Al3ZnRu2 (space group P4/mmm, no. 123), (101) surface, 5.8 Å thick film; HISS+SOC; calculated band gap: 0.00 eV
Ta4SrO11 (space group P6_322, no. 182), substitutional vanadium impurity at the Ta site (site 2 of 2), 1 of 8 replaced; HSE06 hybrid DFT; substitution energy: 2.86 eV